According to r2SCAN shifted to the HSE06 gap, BaCeBS₄ in P2₁/m has an onset of direct absorption at 1 per μm of 3.27 eV, a theoretical onset above band gap of 0.28 eV, an onset of direct absorption at 10 per μm of 5.00 eV, a direct absorption at 589 nm of 0.00 per μm and an efficiency of an ideal solar cell 0.5 μm thick by direct absorption of 1.2 %.
According to r2SCAN shifted to the HSE06 gap, CaMgTi₂O₆ in C2/c has an onset of direct absorption at 1 per μm of 5.79 eV, a theoretical onset above band gap of 0.00 eV, an onset of direct absorption at 10 per μm of 5.92 eV, a direct absorption at 589 nm of 0.00 per μm and an efficiency of an ideal solar cell 0.5 μm thick by direct absorption of 0.0 %.
According to r2SCAN shifted to the HSE06 gap, BaMg₂(PO₄)₂ in P3̄ has an onset of direct absorption at 1 per μm of 7.53 eV, a theoretical onset above band gap of 0.89 eV, an onset of direct absorption at 10 per μm of 8.38 eV, a direct absorption at 589 nm of 0.00 per μm and an efficiency of an ideal solar cell 0.5 μm thick by direct absorption of 0.0 %.
According to r2SCAN+rVV10 shifted to the HSE06 gap, Tl₂Ca₃Br₈ in C2/m has an onset of direct absorption at 1 per μm of 5.09 eV, a theoretical onset above band gap of 0.09 eV, an onset of direct absorption at 10 per μm of 5.26 eV, a direct absorption at 589 nm of 0.00 per μm and an efficiency of an ideal solar cell 0.5 μm thick by direct absorption of 0.0 %.
According to r2SCAN shifted to the HSE06 gap, Sm2Si2O7 in P21/c (remark: 4f levels left out) has an onset of direct absorption at 1 per μm of 6.80 eV, a theoretical onset above band gap of 0.30 eV, an onset of direct absorption at 10 per μm of 7.67 eV, a direct absorption at 589 nm of 0.00 per μm and an efficiency of an ideal solar cell 0.5 μm thick by direct absorption of 0.0 %.
At the r2SCAN shifted to the HSE06 gap level, CuPuF₆ in P1̄ shows an onset of direct absorption at 1 per μm of 3.53 eV, a theoretical onset above band gap of 0.09 eV, an onset of direct absorption at 10 per μm of 4.16 eV, a direct absorption at 589 nm of 0.00 per μm and an efficiency of an ideal solar cell 0.5 μm thick by direct absorption of 1.1 %.
According to r2SCAN+rVV10 shifted to the HSE06 gap, CsScP₂S₇ in C2 has an onset of direct absorption at 1 per μm of 3.42 eV, a theoretical onset above band gap of 0.29 eV, an onset of direct absorption at 10 per μm of 3.95 eV, a direct absorption at 589 nm of 0.00 per μm and an efficiency of an ideal solar cell 0.5 μm thick by direct absorption of 1.9 %.
According to r2SCAN+U shifted to the HSE06 gap, Na₂AlCrO₄ in P2/m has an onset of direct absorption at 1 per μm of 5.54 eV, a theoretical onset above band gap of 0.37 eV, an onset of direct absorption at 10 per μm of 6.30 eV, a direct absorption at 589 nm of 0.00 per μm and an efficiency of an ideal solar cell 0.5 μm thick by direct absorption of 0.0 %.
According to r2SCAN shifted to the HSE06 gap, Ag₂MgF₄ in I4/mmm has an onset of direct absorption at 1 per μm of 4.28 eV, a theoretical onset above band gap of 0.86 eV, an onset of direct absorption at 10 per μm of 5.94 eV, a direct absorption at 589 nm of 0.00 per μm and an efficiency of an ideal solar cell 0.5 μm thick by direct absorption of 0.1 %.
At the r2SCAN shifted to the HSE06 gap level, KBeP₃O₉ in P2₁2₁2₁ shows an onset of direct absorption at 1 per μm of 8.19 eV, a theoretical onset above band gap of 0.61 eV, an onset of direct absorption at 10 per μm of 9.57 eV, a direct absorption at 589 nm of 0.00 per μm and an efficiency of an ideal solar cell 0.5 μm thick by direct absorption of 0.0 %.
At the r2SCAN shifted to the HSE06 gap level, Zn₂PdF₆ in P3̄1m shows an onset of direct absorption at 1 per μm of 4.23 eV, a theoretical onset above band gap of 0.09 eV, an onset of direct absorption at 10 per μm of 4.29 eV, a direct absorption at 589 nm of 0.00 per μm and an efficiency of an ideal solar cell 0.5 μm thick by direct absorption of 0.0 %.
According to r2SCAN shifted to the HSE06 gap, Al₂HfO₅ in Cmcm has an onset of direct absorption at 1 per μm of 7.04 eV, a theoretical onset above band gap of 0.22 eV, an onset of direct absorption at 10 per μm of 7.43 eV, a direct absorption at 589 nm of 0.00 per μm and an efficiency of an ideal solar cell 0.5 μm thick by direct absorption of 0.0 %.
At the r2SCAN shifted to the HSE06 gap level, K₃Na₃HgF₈ in R3̄m shows an onset of direct absorption at 1 per μm of 6.28 eV, a theoretical onset above band gap of 1.15 eV, an onset of direct absorption at 10 per μm of 6.80 eV, a direct absorption at 589 nm of 0.00 per μm and an efficiency of an ideal solar cell 0.5 μm thick by direct absorption of 0.0 %.
According to r2SCAN shifted to the HSE06 gap, NaRaBS₃ in C2/m has an onset of direct absorption at 1 per μm of 3.97 eV, a theoretical onset above band gap of 0.57 eV, an onset of direct absorption at 10 per μm of 4.38 eV, a direct absorption at 589 nm of 0.00 per μm and an efficiency of an ideal solar cell 0.5 μm thick by direct absorption of 0.2 %.
At the r2SCAN+U shifted to the HSE06 gap level, Li₃Mn₂Cl₇ in Cmc2₁ shows an onset of direct absorption at 1 per μm of 5.66 eV, a theoretical onset above band gap of 0.16 eV, an onset of direct absorption at 10 per μm of 5.81 eV, a direct absorption at 589 nm of 0.00 per μm and an efficiency of an ideal solar cell 0.5 μm thick by direct absorption of 0.0 %.
At the r2SCAN+rVV10 shifted to the HSE06 gap level, C₆H₈N₄S in C2/c shows an onset of direct absorption at 1 per μm of 3.97 eV, a theoretical onset above band gap of 0.07 eV, an onset of direct absorption at 10 per μm of 4.09 eV, a direct absorption at 589 nm of 0.00 per μm and an efficiency of an ideal solar cell 0.5 μm thick by direct absorption of 0.0 %.